{"compound": "amorphous Hf2Si2O5N2", "system": "reaction Si-N + HBr → Si-Br + H-N of one molecule with one Si-N bond, at one 1.78 Å bond picked for a low transition state, with the attacked Si bonded to 2 O and 2 N, and the leaving N to 1 Si and 3 Hf at angles of 98°, 112° and 136° to the bond", "method": "transition-state theory on r2SCAN+rVV10", "remark": "not checked against measurements; a learned potential made the glass; other bonds change too; the search is unsure in glasses with a metal; the highest of 2 saddles; includes the molecule's move from another atom, where it may react more easily; rough, as the saddle's unstable mode wasn't resolved; a higher saddle may lie on the way; no tunnelling or back reaction", "log₁₀ of the elementary-step rate constant in s⁻¹ once the molecule has reached the bond, at 400 °C": 0.1, "log₁₀ of the elementary-step rate constant in s⁻¹ once the molecule has reached the bond, at 900 °C": 5.2}
{"compound": "outward diffusion of B at the W(100) surface", "system": "1.2 B atoms/nm², from its most stable site up to 2.15 Å deep to that on the surface", "method": "rev-vdW-DF2 + harmonic transition-state theory", "remark": "not checked against measurements; a host atom moved far off its site; the saddle leads to a state with a displaced host atom", "log₁₀[k(200 °C)/s⁻¹]": 5.7, "log₁₀[k(300 °C)/s⁻¹]": 7.0, "log₁₀[k(400 °C)/s⁻¹]": 8.0}
{"compound": "outward diffusion of N at the stepped Ru(10-15) surface", "system": "the most weakly bound atom of an adsorbed layer of 4.9 N atoms/nm² (5 per cell), with the others left on the surface, from its most stable site up to 2.15 Å deep to that on the surface", "method": "r2SCAN+rVV10 + harmonic transition-state theory on rescaled rev-vdW-DF2 geometries and vibrations", "remark": "not checked against measurements; a lower route may have been missed", "log₁₀[k(200 °C)/s⁻¹]": 8.5, "log₁₀[k(300 °C)/s⁻¹]": 9.3, "log₁₀[k(400 °C)/s⁻¹]": 9.9}
{"compound": "outward nitrogen transport at the (111)-oriented platinum surface", "system": "weakest-bound of 5 N adatoms per supercell (10.6 atoms/nm²), from its preferred site 2.15 to 4.3 Å below the surface to its preferred subsurface site in the top 2.15 Å, others still adsorbed", "method": "r2SCAN+rVV10 + harmonic transition-state theory on rescaled rev-vdW-DF2 geometries and vibrations", "remark": "not checked against measurements", "log₁₀[k(200 °C)/s⁻¹]": -7.0, "log₁₀[k(300 °C)/s⁻¹]": -3.4, "log₁₀[k(400 °C)/s⁻¹]": -0.9}
{"compound": "diffusion of subsurface O toward the Al/Ru-terminated RuAl(110) surface", "system": "oxygen overlayer of 5.3 atoms/nm² (4 per cell), most loosely bound atom migrating from its most stable interstitial site in the top 2.15 Å to its most stable adsorption site, others left adsorbed", "method": "r2SCAN+rVV10 + harmonic transition-state theory on rescaled rev-vdW-DF2 geometries and vibrations", "remark": "not checked against measurements; the slab may have a lower magnetic state", "log₁₀[k(200 °C)/s⁻¹]": 11.3, "log₁₀[k(300 °C)/s⁻¹]": 11.5, "log₁₀[k(400 °C)/s⁻¹]": 11.7}
{"compound": "outward phosphorus transport at the (110)-oriented niobium surface", "system": "1.6 P atoms/nm² coverage, out of the favoured site 2.15 to 4.3 Å below the surface into the favoured surface site", "method": "BEEF-vdW + harmonic transition-state theory on rescaled rev-vdW-DF2 geometries and vibrations", "remark": "not checked against measurements", "log₁₀[k(200 °C)/s⁻¹]": -2.2, "log₁₀[k(300 °C)/s⁻¹]": 0.4, "log₁₀[k(400 °C)/s⁻¹]": 2.3}
{"compound": "amorphous GeSe", "system": "reaction Ge-Ge + H2S → Ge-SH + H-Ge of one molecule with one Ge-Ge bond, at one 2.59 Å bond picked for a low transition state, with the attacked Ge bonded to 3 Se and 1 Ge, and the leaving Ge to 2 Se and 2 Ge at angles of 95°, 100° and 168° to the bond", "method": "transition-state theory on r2SCAN+rVV10", "remark": "not checked against measurements; a learned potential made the glass; other bonds change too; may be several orders of magnitude too high; a higher saddle may lie on the way; no tunnelling or back reaction", "log₁₀ of the elementary-step rate constant in s⁻¹ once the molecule has reached the bond, at 25 °C": -3.8, "base-10 logarithm of the per-bond reaction rate in s⁻¹ under equilibrium with the gas phase (p = 1 bar, T = 25 °C)": -14.3}
{"compound": "outward diffusion of H at the ferromagnetic Co(0001) surface", "system": "the most weakly bound atom of an adsorbed layer of 14.7 H atoms/nm² (7 per cell), with the others left on the surface, from its most stable site up to 2.15 Å deep to that on the surface, no tunneling", "method": "BEEF-vdW + harmonic transition-state theory on rescaled rev-vdW-DF2 geometries and vibrations", "remark": "not checked against measurements; the saddle leads to a state with another adatom moved", "log₁₀[k(200 °C)/s⁻¹]": 10.4, "log₁₀[k(300 °C)/s⁻¹]": 10.9, "log₁₀[k(400 °C)/s⁻¹]": 11.2}